## AsTe2 in P21
HSE06+D3(BJ) results
calculated largest Eg near the Fermi energy: 0.334 eV
calculated occupied-unoccupied gap: 0.334 eV

## La3Sb in Pm-3m, Ge-on-Sb substitution, 1 out of 8
SG4 results
remark: doubtful: it includes the strain energy of another functional's geometry
ΔE_sub: 0.97 eV

## CoAg2Cu in R3m
r2SCAN results
net magnetization: 0.48 μB/atom

## AgGa6 in P4/mmm
HSEsol results
electronic DOS in a window of about ±0.4 eV centered on the Fermi energy: 0.307 states/eV per atom

## Y4As3Te in P63/mmc, neutral As vacancy (site 1 of 2), vs. pure elements, 48 atoms/cell
r2SCAN+SOC results
E_f: 4.16 eV

## Sc9Bi3C2N in P-3m1
r2SCAN results
mass density: 6.344 g/cm3
mean NN distance: 2.452 Å
cell length a: 6.415 Å
length of lattice vector c: 7.855 Å
average distance d_avg from N to the 6 nearest atoms: 2.257 Å
average distance d_avg from C to the 6 nearest atoms: 2.273 Å

## CaBi2S4 in R-3m, sheet, 1 layer
SevenNet-0+D3(BJ) (machine-learned potential) results
cleavage energy: 0.34 J m-2

## (001) Ni2AuCu8 surface in C2/m, film thickness 5.5 Å
HSE06 results
remark: doubtful: it includes the strain energy of another functional's geometry
E_surf: 1.89 J m-2